When interstitial Ti in alpha-GaN (charge +3, spin 1/2, about Cs symmetry, nucleus: Ga with 4 N at 1.91 to 2.01 Å, 2.81 Å from the atom with the most spin) is calculated with hybrid DFT (HSE06) (remark: the isotropic part lacks core polarization), the isotropic hf interaction constant a of ⁶⁹Ga is 34.9 MHz and the axial hyperfine coupling constant b of ⁶⁹Ga (with A∥ = a + 2b) is 1.23 MHz. When a vacancy of Zn next to a vacancy of Zn in InGaZnO4 [P2/m] (Ga and Zn ordered in rows, charge -1, spin 1/2, about C1 symmetry, nucleus: Ga with 4 O at 1.83 to 1.88 Å, 3.96 Å from the atom with the most spin) is calculated with hybrid DFT (HSE06) (remark: the isotropic part lacks core polarization), the isotropic hf interaction constant a of ⁶⁹Ga is 0.49 MHz and the axial hyperfine coupling constant b of ⁶⁹Ga (with A∥ = a + 2b) is 0.50 MHz. When a Zn dopant on a Ga site in monoclinic Ga₂O₃ (charge +1, spin 1, on the Ga site with 4 O at a mean 1.84 Å, about Cs symmetry, nucleus: Ga with 4 O at 1.82 to 1.87 Å, 3.22 Å from the atom with the most spin, mean of 2 alike) is calculated with PBEsol on HSE06 geometries (remark: the isotropic part lacks core polarization), the isotropic hf interaction constant a of ⁶⁹Ga is -14.4 MHz and the axial hyperfine coupling constant b of ⁶⁹Ga (with A∥ = a + 2b) is 0.40 MHz. When N on As's site next to a vacancy of As in zinc-blende GaAs [F-43m] (charge 0, spin 1/2, about C1 symmetry, nucleus: Ga with 1 N at 2.07 Å and 2 As at 2.56 Å, with the most spin) is calculated with hybrid DFT (HSE06) (remark: this charge is never the stable one; the isotropic part lacks core polarization), the isotropic hf interaction constant a of ⁶⁹Ga is 2354 MHz and the axial hyperfine coupling constant b of ⁶⁹Ga (with A∥ = a + 2b) is 64.1 MHz.